First-principles data

According to WC, Al2AsSb [P-4m2] (at 3 GPa) has an electron effective mass of 0.16 m_e.
According to GGA-PBEsol, LiPd [P-6m2] has a bulk modulus of 93 GPa.
At the PET-OMat-S (machine-learned potential) level, AlBP2 [P-4m2] shows a volume of 16.0 Å³/atom.
According to GGA-PBEsol, dolomite CaMgC2O6 [R-3] has an electron effective mass of 2.12 m_e.
At the r²SCAN level, Ru3Al [Immm] shows a volume of 13.5 Å³/atom.
At the PBE+rVV10L level, 2H-SnS2 (-1% biaxial strain in the (0001) plane) shows an electron effective mass of 0.42 m_e.
According to GGA-PBEsol, ScAlN2 [P-4m2] has a density of 3.382 g/cm³, a mean distance to the nearest neighbour of 1.966 Å, a lattice constant a of 3.251 Å, a lattice constant c of 4.644 Å and a mean distance from the Sc site to its 4 nearest neighbours of 2.067 Å.
At the GGA-PBEsol level, ScAuSn [P6_3/mmc] shows a calculated band gap of 0.00 eV.